According to transition-state theory on HSE06-D3(BJ)//r2SCAN+rVV10, the reaction [C6H5S]* + Mo(CO)6 → [C6H5S]Mo(CO)5* + CO at a full inhibitor layer of benzenethiol (bound by PhSH + NH2* → C6H5S* + NH3; 3.4 per nm²), less one molecule per cell, on a-Si3N4 with 4.3 NH2/nm² and 4.3 NH/nm² (1.16 nm² surface unit cell, gas-phase pressure of 10 Pa) (remark: not checked against measurements; from a constrained structure, not a true saddle; its edge-sharing tetrahedra may be unusually reactive; one patch of a glass that a learned potential made; the slab has a lower form; with estimated vibrations) has a log10 of the net rate per site in s⁻¹ at 150 °C, ignoring competing reactions of -22.7, a log10 of the net rate per site in s⁻¹ at 250 °C, ignoring competing reactions of -18.5 and a log10 of the net rate per site in s⁻¹ at 350 °C, ignoring competing reactions of -15.7.

At the transition-state theory on ωB97M-V//r2SCAN+rVV10 level, the reaction O-[C4H12NSi]* + MoCp2H2 → O-MoH(C5H5)2* + [C4H12NSi]H (MoCp2H2 = bis(cyclopentadienyl)dihydridomolybdenum) at a full inhibitor layer of bis(dimethylamino)dimethylsilane (bound by SiMe2(NMe2)2 + H* → SiC4H12N* + C2H7N; 2.1 per nm²), less one molecule per cell, on amorphous SiO2 with 4.1 OH per nm² (1.45 nm² cell, gas at 10 Pa) (remark: not checked against measurements; an unconfirmed saddle; one patch of a glass that a learned potential made; the reference layer relaxed to a lower form; the slab has a lower form; with estimated vibrations) shows a log10 of the net rate per site in s⁻¹ at 150 °C, ignoring competing reactions of -27.8, a log10 of the net rate per site in s⁻¹ at 250 °C, ignoring competing reactions of -22.5 and a log10 of the net rate per site in s⁻¹ at 350 °C, ignoring competing reactions of -19.0.

According to transition-state theory on r2SCAN+rVV10, the reaction AlMe3 → AlMe2* + Me* (AlMe3 = trimethylaluminium) at a full inhibitor layer of acetic acid (bound by AcOH → C2H3O2* + ½ H2; 7.4 per nm²) on clean W(110) surface (1.48 nm² surface unit cell, gas-phase pressure of 10 Pa) (remark: not checked against measurements; from a constrained structure, not a true saddle; the final products' energy is unknown; with estimated vibrations) has a log10 of the net rate per site in s⁻¹ at 150 °C, ignoring competing reactions of -54.7, a log10 of the net rate per site in s⁻¹ at 250 °C, ignoring competing reactions of -44.0 and a log10 of the net rate per site in s⁻¹ at 350 °C, ignoring competing reactions of -37.2.

According to transition-state theory on rev-vdW-DF2//r2SCAN+rVV10, the reaction Et2S2 → C2H5S* + C2H5S* (Et2S2 = diethyl disulfide) on clean Cu(111) surface (0.88 nm² surface unit cell, gas-phase pressure of 10 Pa) (remark: this method missed its lab check on sticking probabilities; crowded by its periodic images) has a log10 of the net rate per site in s⁻¹ at 150 °C, ignoring competing reactions of 4.4, a log10 of the net rate per site in s⁻¹ at 250 °C, ignoring competing reactions of 4.3, a log10 of the net rate per site in s⁻¹ at 350 °C, ignoring competing reactions of 4.3 and a log10 of the net rate per site in s⁻¹ at 450 °C, ignoring competing reactions of 3.1.

According to transition-state theory on HSE06-D3(BJ)//r2SCAN+rVV10, the reaction [C2H5O]* + HfCl4 → Cl* + [C2H5O]HfCl3 at a full inhibitor layer of ethanol (bound by EtOH + OH* → C2H5O* + H2O; 4.5 per nm²), less one molecule per cell, on hydroxylated ZrO2(-111) in the monoclinic phase, with 4.5 bridging OH/nm² (1.33 nm² surface unit cell, gas-phase pressure of 10 Pa) (remark: not checked against measurements; no saddle was found; the products lie above the transition state; with estimated vibrations) has a log10 of the net rate per site in s⁻¹ at 150 °C, ignoring competing reactions of -14.9, a log10 of the net rate per site in s⁻¹ at 250 °C, ignoring competing reactions of -8.3 and a log10 of the net rate per site in s⁻¹ at 350 °C, ignoring competing reactions of -4.0.

According to transition-state theory on r2SCAN+rVV10, the reaction O-[C3H9Si]* + MoO2Cl2 → O-MoOCl2(O[C3H9Si])* at a full inhibitor layer of (dimethylamino)trimethylsilane (bound by SiMe3(NMe2) + H* → SiC3H9* + C2H7N; 2.7 per nm²), less one molecule per cell, on a-Al2O3 with a surface OH coverage of 7.2 per nm² (1.11 nm² surface unit cell, gas-phase pressure of 10 Pa) (remark: not checked against measurements; from a constrained structure, not a true saddle; one patch of a glass that a learned potential made; the product can fall back, so it assumes a further step that takes 1 s; the slab has a lower form; with estimated vibrations) has a log10 of the net rate per site in s⁻¹ at 250 °C, ignoring competing reactions of -3.3, a log10 of the net rate per site in s⁻¹ at 400 °C, ignoring competing reactions of -3.4 and a log10 of the net rate per site in s⁻¹ at 550 °C, ignoring competing reactions of -5.2.

At the transition-state theory on HSE06-D3(BJ)//r2SCAN+rVV10 level, the reaction [C4H10N]* + Hf(NMe2)4 → NMe2* + [C4H10N]Hf(NMe2)3 (Hf(NMe2)4 = tetrakis(dimethylamido)hafnium) at a full inhibitor layer of butylamine (bound by BuNH2 + OH* → C4H10N* + H2O; 4.2 per nm²), less one molecule per cell, on a-HfO2 with a surface OH coverage of 6.7 per nm² (1.19 nm² surface unit cell, gas-phase pressure of 10 Pa) (remark: not checked against measurements; from a constrained structure, not a true saddle; in the adsorbed product the ligand only bridges to the surface; one patch of a glass that a learned potential made; the constraint may raise the top; the products lie above the transition state; with estimated vibrations) shows a log10 of the net rate per site in s⁻¹ at 150 °C, ignoring competing reactions of -11.2, a log10 of the net rate per site in s⁻¹ at 250 °C, ignoring competing reactions of -10.6 and a log10 of the net rate per site in s⁻¹ at 350 °C, ignoring competing reactions of -10.1.

At the transition-state theory on rev-vdW-DF2//r2SCAN+rVV10 level, the reaction MoCl5 → MoCl5* (between the inhibitors) at a full inhibitor layer of methanethiol (bound by MeSH → CH3S* + ½ H2; 6.2 per nm²), less one molecule per cell, on pristine TiN(100) (1.78 nm² surface unit cell, gas-phase pressure of 10 Pa) (remark: not checked against measurements; from a constrained structure, not a true saddle; its electronic state is in doubt; the adsorbed precursor is ionized, so this holds only at about one per cell; the product can fall back, so it assumes a further step that takes 1 s; the top may be a constrained point on the way into the layer; with estimated vibrations) shows a log10 of the net rate per site in s⁻¹ at 250 °C, ignoring competing reactions of 1.0, a log10 of the net rate per site in s⁻¹ at 400 °C, ignoring competing reactions of -2.6 and a log10 of the net rate per site in s⁻¹ at 550 °C, ignoring competing reactions of -4.8.

At the transition-state theory on r2SCAN+rVV10 level, the reaction C2H5O* + H2O → EtOH + OH* at a full inhibitor layer of ethanol (bound by EtOH → C2H5O* + ½ H2; 5.7 per nm²) on clean Ru(0001) surface (1.57 nm² surface unit cell, gas-phase pressure of 10 Pa) (remark: this method missed its lab check on layers' densities and losses; a barrierless path may exist; includes a rearrangement of the surface; the loss may only thin the layer) shows a log10 of the net rate per site in s⁻¹ at 150 °C, ignoring competing reactions of 0.8, a log10 of the net rate per site in s⁻¹ at 250 °C, ignoring competing reactions of 1.8, a log10 of the net rate per site in s⁻¹ at 350 °C, ignoring competing reactions of 2.4 and a log10 of the net rate per site in s⁻¹ at 450 °C, ignoring competing reactions of 2.8.

At the transition-state theory on r2SCAN+rVV10 level, the reaction [C6H17N2Si]* + Ru(tmm)(CO)3 → [C6H17N2Si]Ru(tmm)(CO)2* + CO (Ru(tmm)(CO)3 = tricarbonyl(trimethylenemethane)ruthenium) at a full inhibitor layer of bis(dimethylamino)dimethylsilane (bound by SiMe2(NMe2)2 → SiC6H17N2* + ½ H2; 2.0 per nm²) on clean Mo(110) surface (1.54 nm² surface unit cell, gas-phase pressure of 10 Pa) (remark: not checked against measurements; an upper limit; from a constrained structure, not a true saddle; the final products' energy is unknown; the true top may be higher; with estimated vibrations) shows a log10 of the net rate per site in s⁻¹ at 150 °C, ignoring competing reactions of -18.7, a log10 of the net rate per site in s⁻¹ at 250 °C, ignoring competing reactions of -15.7 and a log10 of the net rate per site in s⁻¹ at 350 °C, ignoring competing reactions of -13.6.

According to transition-state theory on ωB97M-V//r2SCAN+rVV10, the reaction Si-H* + HfI4 → Si-HfI3* + HI on Si(100)-(2×1) with two H per dimer, one on each dimer atom (1.18 nm² surface unit cell, gas-phase pressure of 10 Pa) (remark: r2SCAN+rVV10 missed its lab check on sticking probabilities; with estimated vibrations) has a log10 of the net rate per site in s⁻¹ at 150 °C, ignoring competing reactions of -15.3, a log10 of the net rate per site in s⁻¹ at 250 °C, ignoring competing reactions of -12.7, a log10 of the net rate per site in s⁻¹ at 350 °C, ignoring competing reactions of -10.9 and a log10 of the net rate per site in s⁻¹ at 450 °C, ignoring competing reactions of -9.6.